First-principles data

Within PBE, barium strontium titanium oxide (BaSrTi₂O₆) [P4/mmm, no. 123] is found to have a lowest zone-centre optic mode frequency (negative when imaginary) of -197.4 cm⁻¹, a one-third of the trace of the high-frequency dielectric tensor of 6.575 and a direction-averaged n(0) of 2.564. Measurements on Ba0.5Sr0.5TiO3 (alloy, Pm-3m) find an electronic permittivity of 5.37 (298 K, square of refractive index, film deposited at 0% OMR, refractive index squared) and a refractive index of 1.97 (film, at 800 nm).
Within PET-OMat-S (machine-learned potential), GaAlNSb [Pm, no. 6] is found to have a lowest zone-centre optic mode frequency (negative when imaginary) of 53.85 cm⁻¹.
tantalum vanadium selenide (TaVSe₅) [Pm, no. 6] was studied in MACE-MPA-0 (machine-learned potential), where its lowest zone-centre optic mode frequency (negative when imaginary) equals 33.69 cm⁻¹.
L12 Pd₃Au ((110) in-plane biaxial strain of -1%) was studied in PET-OMAD-S (machine-learned potential), where its lowest zone-centre optic mode frequency (negative when imaginary) equals 128.2 cm⁻¹.
Within PBE, a nanosheet of BiSbS₃ is found to have a lowest zone-centre optic mode frequency (negative when imaginary) of 46.69 cm⁻¹.
ordered Ge₀.₇₅Sn₀.₂₅ [P3̄m1, no. 164] ((0001) in-plane biaxial strain of +1.6%) was studied in SevenNet-l3i5 (machine-learned potential), where its lowest zone-centre optic mode frequency (negative when imaginary) equals 34.52 cm⁻¹.
Within optB88-vdW, GeS₂ [I4̄2d, no. 122] (remark: doubtful: it relaxed to a cell whose proportions differ from the given one's by over 8%) is found to have a lowest zone-centre optic mode frequency (negative when imaginary) of 97.48 cm⁻¹.
TiSiO4 [Cmmm] was studied in LDA, where its lowest zone-centre optic mode frequency (negative when imaginary) equals 124.5 cm⁻¹.